r2SCAN meta-GGA run on 2H-WSe2 (space group P63/mmc), Mo on W's site next to P on Se's site, 2H polytype, at the measured lattice, charge -1 (remark: such values missed their lab check, which had only other elements) finished: W 4f binding-energy shift from the defect-free crystal in the initial-state approximation (average of 2 atoms 2.6 Å from the defect center) = -0.61 eV, Se 3d binding-energy shift from the defect-free crystal in the initial-state approximation (average of 2 atoms 2.6 Å from the defect center) = -0.41 eV, initial-state shift in Se 3d core-electron binding energy (ΔCEBE) from its perfect-crystal value, for a single atom 2.7 Å from the defect center = -0.45 eV, Se 3d binding-energy shift from the defect-free crystal in the initial-state approximation (average of 4 atoms 3.5 Å from the defect center) = -0.40 eV, W 4f binding-energy shift from the defect-free crystal in the initial-state approximation (average of 2 atoms 3.5 Å from the defect center) = -0.34 eV, Se 3d binding-energy shift from the defect-free crystal in the initial-state approximation (average of 3 atoms 4.2 Å from the defect center) = -0.38 eV